Crystal; Symmetry; System; Theory; Result
CaMn2Si2; I4/mmm; -; r²SCAN; "largest atomic magnetic moment 3.48 μ_B; magnetisation μ0M 0.00 T; absolute value of the spin polarization at EF 0.00 %; FM stabilisation energy against the most favourable competing order -195 meV per magnetic atom"
BiRhTe; P213; temperature: 300; r²SCAN+rVV10; c-axis lattice thermal conductivity at 300 K from the Boltzmann transport equation with r2SCAN 10.98 W/m-K